Simulation summary

Compound	Space group	System	Functional	Remark	Formation enthalpy [eV per atom]	experimental value
Ca2Ge4Pt3Zr	P-4m2	-	r2SCAN	-	-0.84	-
O3VZn	Cmcm	-	r2SCAN	-	-2.26	-
CaZrIr2	P4/mmm	-	HSE06	doubtful: it includes the strain energy of another functional's geometry	-0.73	-
Co3Pt4W2	C2/m	-	TM	doubtful: it includes the strain energy of another functional's geometry	-0.16	-
P2PdS6	C2	sheet, 1L	r2SCAN+D3(BJ)	-	-0.26	-
PdNb2Te5Se	Cm	-	rVV10	-	-0.39	-
Cd2SSe3Sn	P1	-	PET-OMAD-S (machine-learned potential)	-	-0.47	-
AgSbS2 (silver antimony disulfide)	Pnma	-	r2SCAN+D3(BJ)-ATM+SOC	doubtful: it includes the strain energy of another functional's geometry	-0.29	AgSbS2 (phase not stated): formation enthalpy -103 kJ/mol, or -0.267 eV/atom (298 K, EMF)
Sr3ScCrO6	R-3c	-	PBEsol	not the ground state	-2.92	-
K2ScTe8Y	P422	-	WC	doubtful: it includes the strain energy of another functional's geometry	-0.87	-
RbAg3Te2	C2/m	-	rev-vdW-DF2	doubtful: it includes the strain energy of another functional's geometry	-0.34	-
MgSc2YZn4	R-3m	-	PET-MAD-S 1.6 (machine-learned potential)	-	-0.35	-